According to HSE, Sc2TiC2 (C2/c) (on the lattice of Sc2VC2) has a calculated E_gap of 0.00 eV. According to LDA, TiHfOS (No. 164) has a DOS near E_F (about ±0.2 eV) of 0.582 states/eV per atom.